DFT results

| compound | system | functional | remark | atomic s spin population ρ$_s$ in the PAW sphere [electrons] | p component of the local spin magnetization in the PAW sphere [electrons] |
|---|---|---|---|---|---|
| amorphous InGaZnO4 of low density (5.53 g/cm³) | O atom (neighbours In at 2.13 Å (which has 5 O), In at 2.17 Å (3 O), In at 2.24 Å (5 O), In at 2.62 Å (6 O); 2.59 Å from the defect) at an O vacancy holding one H (charge 0; as H on metal; the missing O was bonded to 2 In and 1 Zn; nearest metals Zn at 1.9 Å, In at 2.2 Å, In at 2.2 Å, In at 3.2 Å and Zn at 3.2 Å) | LAK on r2SCAN geometries | a learned potential made the glass; it may ionize in a larger cell; this form is never the stable one in HSE06 | 0.005 | 0.052 |